Calculated properties

- ordered Mg0.5Cd0.5SiP2 in I-4: SCAN (remark: doubtful: it includes the strain energy of another functional's geometry) ΔH_f -0.40 eV/atom